formula  symmetry  system  theory  remark  result
rhombohedral MgI$_{2}$  R$\bar{3}$m, no. 166  -  HSEsol  -  calculated lowest direct band-gap energy E$_{dir}$ 4.593 eV
hexagonal NaMgP  P$\bar{6}$m2, no. 187  -  PET-OMAD-S (machine-learned potential)  -  mean atomic volume 23.8 Å³/atom
MgZr6Al  P4/mmm  -  PET-OMat-S (machine-learned potential)  -  heat of formation -0.14 eV atom⁻¹
Sr2Rh3Al  R-3m  on the lattice of Ca2Rh3Al  r2SCAN  -  electrical resistivity at 300 K 18.5 micro-ohm cm
rhombohedral KNaPb$_{2}$Br$_{6}$  R3, no. 146  +2.4% uniaxial strain along [1-100]  PBEsol  -  lowest q = 0 optical phonon frequency ν$_{opt}$ (minus sign if imaginary) 37.58 cm-1; average high-frequency dielectric constant 4.239; directionally averaged long-wavelength refractive index 2.059
tetragonal MoFe$_{2}$GaN  P4/mmm, no. 123  -  mBEEF  -  density of states N(E) averaged over approximately E$_{F}$ ± 0.2 eV 0.454 states/eV per atom; spin polarization around the Fermi energy -75.71 %; largest on-site spin moment 2.218 μB
AuNi  Pm-3m  -  LDA  without LO-TO splitting  highest phonon wavenumber at q = 0 (without LO–TO splitting) 216 cm-1
rhombohedral LiBiS$_{2}$  R$\bar{3}$m, no. 166  -  PET-OMAD-S (machine-learned potential)  -  heat of formation -0.63 eV atom⁻¹
monoclinic NiPt$_{3}$Al  Cm, no. 8  -  EAM (force field)  -  mean atomic volume 14.1 Å³/atom
tetragonal AgCu$_{2}$I$_{4}$  P$\bar{4}$2m, no. 111  -  GFN1-xTB (tight binding)  without LO-TO splitting  highest phonon wavenumber at q = 0 (without LO–TO splitting) 190 cm-1
monoclinic Au$_{2}$Al$_{2}$SSe$_{3}$  C2, no. 5  -  mTASK  -  hole conductivity effective mass (directional harmonic mean) 1.123 m₀
rhombohedral MgAl$_{2}$TiO$_{6}$  R3, no. 146  -3.6% uniaxial strain along [0001]  MACE-MPA-0 (machine-learned potential)  -  strain energy per atom 10.67 meV atom⁻¹; σ (uniaxial, tension positive) -9.759 GPa